DFT results

Crystal & System & Method & Remark & ⟨ICOHP⟩ of intact Ge–Ge back bonds, before modification, surface Ge sites taking up 1 added Cl [eV] & Bond-averaged ICOHP for intact back bonds from surface Ge with 1 added Cl to neighboring Ge, after modification [eV] \\
\hline
Ge(110):H (one H per top Ge atom) after 0.7 nm⁻² of the H is displaced by Cl & 1.36 nm² cell & r2SCAN+rVV10 & from a provisional projection & -5.32 & -5.32 \\